Calculated properties

r²SCAN with HSE06 band edges run on delafossite YCuO2 (space group R-3m, no. 166), copper-on-yttrium antisite defect (remark: further charges may be stable) finished: emission width at 300 K (electron capture at charge -1) = 0.54 eV